With HSE, we obtain for Ag in an interstitial position in sapphire (Al2O3) (charge 0, spin 1/2, about C3 symmetry, nucleus: Al with 3 O at 1.78 Å and 1 Ag at 2.17 Å, with the most spin) (remark: this charge is never the stable one; the isotropic part lacks core polarization) a ²⁷Al isotropic hyperfine coupling constant of 1285 MHz and a ²⁷Al anisotropic hyperfine constant b (A∥ = a + 2b) of 35.5 MHz.
With PBEsol on HSE06 geometries, we obtain for Al-site Mn in wurtzite AlN (charge +2, spin 1, about C3v symmetry, nucleus: Al with 4 N at 1.87 to 1.97 Å, 3.12 Å from the atom with the most spin, mean of 3 alike) (remark: the isotropic part lacks core polarization) a ²⁷Al isotropic hyperfine coupling constant of 4.54 MHz and a ²⁷Al anisotropic hyperfine constant b (A∥ = a + 2b) of 1.18 MHz.